Computed values

bare Ru(0001) surface, reaction [C5H8N]* + Hf(NMe2)4 → NMe2* + [C5H8N]Hf(NMe2)3* (Hf(NMe2)4 = tetrakis(dimethylamido)hafnium) at a full inhibitor layer of pentanenitrile (bound by BuCN → C5H8N* + ½ H2; 2.5 per nm²), 1.57 nm² cell, gas at 10 Pa / transition-state theory on optB88-vdW//r²SCAN+rVV10 (remark: not checked against measurements; a structure isn't fully relaxed; from a constrained structure, not a true saddle; the final products' energy is unknown; with estimated vibrations) / log10 of the net rate per site in s⁻¹, ignoring competing reactions (150 °C) -20.0 / log10 of the net rate per site in s⁻¹, ignoring competing reactions (250 °C) -17.5 / log10 of the net rate per site in s⁻¹, ignoring competing reactions (350 °C) -15.7
bare W(110) surface, reaction MoCl5 → MoCl4* + Cl* at a full inhibitor layer of acetone (bound by acetone → C3H5O* + ½ H2; 4.7 per nm²), less one molecule per cell,, 1.48 nm² cell, gas at 10 Pa / transition-state theory on optB88-vdW//r²SCAN+rVV10 (remark: not checked against measurements; the inhibitors move aside, over an unknown barrier; the product can fall back, so it assumes a further step that takes 1 s; with estimated vibrations) / log10 of the net rate per site in s⁻¹, ignoring competing reactions (250 °C) -3.6 / log10 of the net rate per site in s⁻¹, ignoring competing reactions (400 °C) -2.6 / log10 of the net rate per site in s⁻¹, ignoring competing reactions (550 °C) -1.9
non-crystalline RuO2 skin on Ru(0001) carrying 3.8 OH groups per nm² (native oxide of ruthenium, modelled), reaction RuCpEt(CO)2 → C9H9O2Ru* + H* (by C-H scission; RuCpEt(CO)2 = dicarbonyl(cyclopentadienyl)(ethyl)ruthenium), 1.57 nm² cell / rev-vdW-DF2//r²SCAN+rVV10 (remark: not checked against measurements; its electronic state is in doubt; one patch of a glass that a learned potential made) / reaction energy (from the separated reactants to the adsorbed products) -1.43 eV
F-terminated amorphous HfO2 (6.7 F nm⁻²), reaction [C4H9S]* + MoO2Cl2 → Cl* + [C4H9S]MoO2Cl at a full inhibitor layer of butanethiol (bound by BuSH + F* → C4H9S* + HF; 4.2 per nm²), less one molecule per cell,, 1.19 nm² cell, gas at 10 Pa / transition-state theory on optB88-vdW//r²SCAN+rVV10 (remark: not checked against measurements; from a constrained structure, not a true saddle; one patch of a glass that a learned potential made; other bonds change too; the slab has a lower form; the true top may be higher; with estimated vibrations) / log10 of the net rate per site in s⁻¹, ignoring competing reactions (250 °C) 1.4 / log10 of the net rate per site in s⁻¹, ignoring competing reactions (400 °C) 1.4 / log10 of the net rate per site in s⁻¹, ignoring competing reactions (550 °C) 1.0
OH-terminated amorphous SiO2 (4.1 OH nm⁻²), reaction O-[C3H9Si]* + NiCp2 → O-Ni(C5H5)* + [C3H9Si]C5H5 (NiCp2 = bis(cyclopentadienyl)nickel) at a full inhibitor layer of (dimethylamino)trimethylsilane (bound by SiMe3(NMe2) + H* → SiC3H9* + C2H7N; 2.8 per nm²), less one molecule per cell,, 1.45 nm² cell / rev-vdW-DF2//r²SCAN+rVV10 (remark: not checked against measurements; includes a rearrangement of the surface; one patch of a glass that a learned potential made; the slab has a lower form) / reaction energy (from the separated reactants to the separated products) 1.80 eV
bare Co(0001) surface, reaction HfCp2Cl2 → C10H9Cl2Hf* + H* (by C-H scission; HfCp2Cl2 = dichlorobis(cyclopentadienyl)hafnium), 0.84 nm² cell / optB88-vdW//r²SCAN+rVV10 (remark: r2SCAN+rVV10 missed its lab check on barriers) / transition-state energy (relative to the separated reactants) -0.73 eV
OH-terminated amorphous Al2O3 (7.2 OH nm⁻²), (cyclopentadienyl)indium adsorbed on a full inhibitor layer of (dimethylamino)trimethylsilane (bound by SiMe3(NMe2) + H* → SiC3H9* + C2H7N; 2.7 per nm²), 1.11 nm² cell / optB88-vdW//r²SCAN+rVV10 (remark: not checked against measurements; one patch of a glass that a learned potential made; the slab has a lower form) / molecular adsorption energy (negative if bound) -0.73 eV
pristine (100) surface of TiN, reaction [C6H13BO2]* + Ru(tmm)(CO)3 → [C6H13BO2]Ru(tmm)(CO)2* + CO (Ru(tmm)(CO)3 = tricarbonyl(trimethylenemethane)ruthenium) at a full inhibitor layer of pinacolborane (bound by HBpin → HBpin*; 2.2 per nm²), 1.78 nm² cell, gas at 10 Pa / transition-state theory on rev-vdW-DF2//r²SCAN+rVV10 (remark: not checked against measurements; a structure isn't fully relaxed; from a constrained structure, not a true saddle; other bonds change too; with estimated vibrations) / log10 of the rate constant of the reaction from the adsorbed state in s⁻¹ (250 °C) -26.1
bare Cu(111) surface, reaction Ru(PhEt)(Et-chd) → RuC8H12* + C8H10* (Ru(PhEt)(Et-chd) = (1-ethyl-1,4-cyclohexadiene)(ethylbenzene)ruthenium), 1.48 nm² cell / r²SCAN+rVV10 (remark: not checked against measurements; a structure isn't fully relaxed) / reaction energy (from the separated reactants to the adsorbed products, with the surface annealed) -1.70 eV
bare cubic TaN(100), distorted, reaction C4H12NSi* → CH3* + C3H9NSi* at a full inhibitor layer of bis(dimethylamino)dimethylsilane (bound by SiMe2(NMe2)2 → SiC4H12N* + C2H6N*; 1.3 per nm²), 1.54 nm² cell / transition-state theory on optB88-vdW//r²SCAN+rVV10 (remark: r2SCAN+rVV10 missed its lab check on layers' densities and losses; a structure isn't fully relaxed; its electronic state is in doubt; the ideal slab's distortion is peculiar to this cell; the products may lie far above their lowest places; with estimated vibrations) / log10 of the reverse rate constant in s⁻¹ (250 °C) 2.8
β-Si3N4(0001) with Cl and NH coverages of 6.0 and 6.0 nm⁻², reaction Cl* + Hf(NEtMe)4 → NEtMe* + HfCl(NEtMe)3 (Hf(NEtMe)4 = tetrakis(ethylmethylamido)hafnium), 1.50 nm² cell / rev-vdW-DF2//r²SCAN+rVV10 (remark: r2SCAN+rVV10 missed its lab check on barriers) / activation barrier (from the adsorbed state) 2.43 eV / transition-state energy (relative to the separated reactants) 1.84 eV
bare Mo(110) surface, reaction [C5H4N]* + MoF6 → F* + [C5H4N]MoF5* at a full inhibitor layer of pyridine (bound by pyridine → C5H4N* + ½ H2; 4.6 per nm²), 1.54 nm² cell / r²SCAN+rVV10 (remark: not checked against measurements; from a constrained structure, not a true saddle) / transition-state energy (relative to the separated reactants) -0.93 eV
amorphous MoO3 with an OH density of 4.1 nm⁻², as a model of native Mo oxide, tetrakis(dimethylamido)hafnium adsorbed on a full inhibitor layer of bis(dimethylamino)dimethylsilane (bound by SiMe2(NMe2)2 + H* → SiC4H12N* + C2H7N; 2.0 per nm²), 1.46 nm² cell / r²SCAN+rVV10 (remark: not checked against measurements; includes a rearrangement of the surface; one patch of a glass that a learned potential made) / molecular adsorption energy (negative if bound) -1.27 eV